Calculated properties

[r²SCAN+rVV10] bare θ-TaN(0001), ending in Ta, C atom (in C5HF6O2; bonded to 3 F and C; one of 2 alike) of reacted hexafluoroacetylacetone (enol) (split into C5HF6O2 (on Ta) and H (on Ta)), coverage 1.12 per nm² (remark: the surface is metastable, as it has a lower form; other products may be lower): shortest bond length C-F = 1.34 Å, longest bond length C-F = 1.35 Å, bond length C-C = 1.49 Å, height above the adsorbate-free surface's top heavy atom = 3.3 Å